With rev-vdW-DF2//r²SCAN+rVV10, we obtain for the reaction O-InEt2* + NH3 → O-InEt(NH2)* + C2H6 (co-reactant's ligand exchange; following O-H* + InEt3 → O-InEt2* + C2H6; the grafted In is bonded to one O and one OH of the surface) on (101)-oriented alpha-cristobalite SiO2 with a silanol number of 4.9 OH/nm2 (all single silanols) (1.63 nm² supercell) (remark: r2SCAN+rVV10 missed its lab check on barriers; a lower path may exist) an activation barrier (from the adsorbed state) of 1.14 eV, a transition-state energy (relative to the separated reactants) of 0.40 eV and a reverse barrier (from the adsorbed products) of 1.23 eV. With ωB97M-V//r²SCAN+rVV10, we obtain for the etch step *HfBr + HBr(g) → *HfBr-Br + H (on 1 O), where Br is shared with Hf (HBr splitting its H-Br bond; once the site has reacted with 1 HBr) on bare monoclinic HfO2(-111) (1.31 nm² cell) (remark: not checked against measurements; other bonds change too; the product isn't quite the equation's) a reaction energy (from the separated reactants to the product) of -1.08 eV.